We ran RPA@PBEsol//r2SCAN+rVV10 on acetylacetone (enol) adsorbed on fluorinated monoclinic HfO2(-111), with 18.3 F per nm² (molecularly adsorbed at 0.76 per nm²) (remark: not checked against measurements; the surface is metastable, as it has a lower form; a bond of the surface opens) and found that its adsorption energy (negative if bound) is -1.42 eV.